Simulation summary

TPSS predicts that Sr3PbTe4 (space group P4/mmm) (remark: doubtful: it includes the strain energy of another functional's geometry) has an energy of formation of -1.48 eV/atom.

DFT-PBEsol predicts that orthorhombic Zr4TeS3 (space group Pmm2, no. 25) has an energy of formation of -1.48 eV/atom.

DFT-HSE06 gives calcite-type InBO3 (space group R-3c) an energy of formation of -2.18 eV/atom.

DFT-PBEsol gives chalcopyrite CuBSe2 an energy of formation of -0.13 eV/atom.